Computed values

When the band of the bend of OH bonded to Hf and Si (one mode per cell) at the reacting site after the step O-HfCl3* + tBuOH → O-HfCl2(OtBu)* + HCl (earlier: HfCl4 binds at O-H and loses Cl as HCl) on OH-terminated α-cristobalite SiO₂(101) with 4.9 single Si-OH groups per nm² (computational cell 1.6 nm² in area) is calculated with r²SCAN+rVV10 (remark: the product may have lower forms), the fraction of the band's vibrational character from the assigned motion is 73 %. We ran r²SCAN on a Zn atom (bonded to 4 O; 2.55 Å from the defect) at interstitial H (charge +1; as a hydroxyl; nearest metals Zn at 2.3 Å, Zn at 2.4 Å, Ga at 2.5 Å, Zn at 2.5 Å and Zn at 2.5 Å) in amorphous Ga-Zn oxide (Ga:Zn = 1:2) (remark: not checked against measurements; a learned potential made the glass; without the cell's charged background, about 0.2 eV higher per unit of positive charge; with the core hole its sign may differ) and found that its initial-state Zn 1s core-level binding energy shift relative to the Zn average in the defect-free film is 0.45 eV and its Zn 1s binding energy shift in the initial-state approximation, relative to the same atom without the defect is 0.25 eV.